| crystal | space group | case | experimental value | functional | remark | result |
|---|---|---|---|---|---|---|
| hexagonal GaTe | - | niobium substituting for gallium (Nb_Ga), 1 in 16 | - | r²SCAN | doubtful: it includes the strain energy of another functional's geometry | substitution energy 2.54 eV |
| BaSiSe3(001) | C2/m | 21.3 Å film | - | r²SCAN | - | surface formation energy 0.16 J m-2 |
| MgSc2Au4In intermetallic | R-3m | (11-20) face, 11.7 Å film | - | SOGGA | - | calculated band gap 0.00 eV |
| TiSnPtS6 | Cm | sheet, 2 layers | - | LDA | - | electron affinity χ 5.54 eV |
| NaSe2 | I-42d | Mg substituting for Na (site 1 of 2), 1 in 16 | - | HSE06 | doubtful: it includes the strain energy of another functional's geometry | substitution energy 0.56 eV |
| Pt2Ag intermetallic | P-3m1 | (10-10) face, 11.9 Å film | - | r²SCAN+SOC | - | work function Φ 5.12 eV |
| InGa3Al2P6 | C222 | B substituting for Al, 1 in 4 | - | BLYP | - | calculated maximum gap around the Fermi energy 1.359 eV; calculated HOMO-LUMO gap 1.359 eV |
| Y5RhAu4 | P4/mmm | (110) surface, 5.0 Å film | - | PBEsol | - | DOS within ~0.2 eV of EF 0.947 states/eV per atom |
| LiInSi2O6 clinopyroxene(001) | - | 5.1 Å film | - | vdW-DF | - | calculated minimum direct energy gap 1.270 eV |
| Mg3PtAl3Ge2 | P-62m | (10-10) surface, 5.8 Å film | - | PBEsol | - | surface formation energy 1.10 J m-2 |
| FeCoPt2 | I4/mmm | (100) surface, 7.5 Å film | - | SevenNet-l3i5 (machine-learned potential) | - | surface formation energy 1.99 J m-2 |
| Pt8In intermetallic | I4/mmm | (100) face, 8.4 Å film | - | MACE-MPA-0 (machine-learned potential) | - | surface formation energy 1.90 J m-2 |
| Sc2O2ClBr | Pmm2 | nanosheet, 1 layer | - | rVV10 | - | calculated minimum direct energy gap 3.363 eV |
| In2GaAs2Sb(100) | I-4m2 | 8.6 Å film | - | PBEsol | - | electron affinity χ 4.07 eV |
| CdGa2GeO6 | C2/c | - | - | MACE-MPA-0+D3(BJ) (machine-learned potential) | - | minimum optical phonon frequency ω_min at the Γ point (imaginary modes negative) 35.70 cm-1 |
| HfPtAl intermetallic | P-62c | neutral vacancy on the platinum sublattice (V_Pt) (10-fold site), 36-atom cell | - | HSEsol | - | DOS within ~0.4 eV of EF 0.321 states/eV per atom |
| Mg3Rh2PdIn3 intermetallic | P-62m | copper substituting for rhodium (Cu_Rh), 1 in 6 | - | HSE06 | - | DOS within ~0.4 eV of EF 0.343 states/eV per atom |
| Ca3LaPt8 intermetallic | P3m1 | neutral vacancy on the platinum sublattice (V_Pt) (site 1 of 4), 36-atom cell, from the pure elements | - | PET-OMat-S (machine-learned potential) | - | formation enthalpy 1.45 eV |
| strontium iron niobium oxide (Sr2FeNbO6) | Fm-3m | cadmium substituting for iron (Cd_Fe), 1 in 4 | - | PBEsol+DMFT | - | highest long-lived on-site d-electron moment in the paramagnetic (PM) phase 4.493 Bohr magnetons; highest instantaneous on-site magnetic moment of the d electrons 4.549 Bohr magnetons |
| zirconium telluride (ZrTe2) | R-3m | - | - | MS-PBEl | - | calculated band gap 0.00 eV |
| Hf3Mn2Pd intermetallic | P4/mmm | - | - | HSEsol | - | calculated band gap 0.00 eV |
| CaCu2GeS4(100) | I-42m | 11.6 Å film | - | HSE06 | - | calculated band gap 2.36 eV |
| TaMo6 intermetallic | R-3m | - | - | r²SCAN | - | lattice parameter along the a axis 4.488 angstrom; c-axis lattice parameter 19.23 angstrom; calculated density 11.24 g/cm3; mean nearest-neighbour (NN) spacing 2.717 angstrom; shortest interatomic contact 2.697 angstrom |
| La2Au3CuAl4 intermetallic | P-4m2 | - | - | r²SCAN+SOC | - | DOS within ~0.4 eV of EF 0.499 states/eV per atom |
| Ba2MgAu intermetallic | R3m | (11-20) face, 14.2 Å film | - | vdW-DF-C09 | - | DOS within ~0.2 eV of EF 0.735 states/eV per atom |
| magnesium beryllium zinc telluride (MgBeZnTe3) | P3m1 | (11-20) face, 10.6 Å film | - | HSE06 | - | calculated band gap 2.73 eV |
| Mg3Pb3P2TeO14 | P321 | As substituting for P, 1 in 4 | undoped Mg3Pb3P2TeO14 (trigonal, P321): band gap = 4.96 eV | HSE06 | - | calculated maximum gap around the Fermi energy 4.727 eV; calculated HOMO-LUMO gap 4.727 eV |
| Pd2Au2Al intermetallic | I4/mmm | - | - | SevenNet-0 (machine-learned potential) | - | E_f -0.51 eV per atom |
| hafnium silicide (Hf3Si2) | P4/mbm | gold substituting for hafnium (Au_Hf) (4-fold site), 1 in 24 | - | r²SCAN+SOC | doubtful: it includes the strain energy of another functional's geometry | substitution energy 0.95 eV |
| Hf2TiPt2Ni2As4 | Pm | copper substituting for nickel (Cu_Ni) (9-fold site), 1 in 6 | - | PBEsol | - | substitution energy 0.90 eV |
| Zr2NbPt9 intermetallic | P4/mmm | copper substituting for platinum (Cu_Pt) (site 2 of 4), 1 in 18 | - | r²SCAN+rVV10 | doubtful: the average over energy may be far from the value at the Fermi level itself, and can even change the other way | DOS within ~0.4 eV of EF 0.750 states/eV per atom |
| SrTeO4 | C2/c | - | - | N12 | without LO-TO splitting | ω_max(Γ) 780 cm-1 |